Computed values

When AlPd (phase not stated) is measured, the formation enthalpy is -180 kJ/mol. With DFT-r2SCAN, we obtain for B2 AlPd a ΔEf of -0.89 eV/atom.
With r²SCAN+rVV10, we obtain for the potassium nickel selenide K₂Ni₃Se₄ in Fddd a ΔEf of -0.73 eV/atom.
With DFT-r2SCAN, we obtain for LaCuTeS in P21/c a ΔEf of -1.50 eV/atom.
Calculations on Zn₄O₃Se in I4̄2m with DFT-r2SCAN yield a ΔEf of -1.32 eV/atom.